According to PBE+D3(BJ), CaCl2 (R-3m) has a density of 2.253 g/cm³, an average nearest-neighbor distance ⟨d_NN⟩ of 2.745 Å, a length of lattice vector a of 4.111 Å, a c lattice constant of 16.76 Å and a mean Ca-site bond distance (CN = 6) of 2.745 Å. As measured, CaCl2 (Pnnm) has a density of 2.15 g/cm³ (given as specific gravity).